PBEsol+DMFT predicts that W$_2$CoIr$_3$ (R-3m) (remark: not the ground state) has a largest lasting moment of a d shell in the paramagnet of 0.578 μB, a largest instantaneous moment of a d shell of 1.544 μB and a mass enhancement of the quasiparticles of 1.276.